Simulation summary

According to r2SCAN+D3(BJ), BaAuSi2Ge (space group I4mm) has an electronic density of states near the Fermi level (within about 0.2 eV) of 0.217 states/eV per atom.
At the r2SCAN meta-GGA level, As3GaN4 (space group P3m1) shows an electronic density of states near the Fermi level (within about 0.2 eV) of 0.137 states/eV per atom.
At the optB88-vdW level, PtAu3 (space group C2/m) (+2.4% biaxial strain in the (001) plane) (remark: doubtful: the average over energy may be far from the value at the Fermi level itself, and can even change the other way) shows an electronic density of states near the Fermi level (within about 0.2 eV) of 0.368 states/eV per atom.
According to SOGGA, Ag<sub>2</sub>HgGeS<sub>2</sub>Te<sub>2</sub> (space group Fmm2) (on the lattice of Ag2HgSnS2Te2) has an electronic density of states near the Fermi level (within about 0.2 eV) of 0.099 states/eV per atom.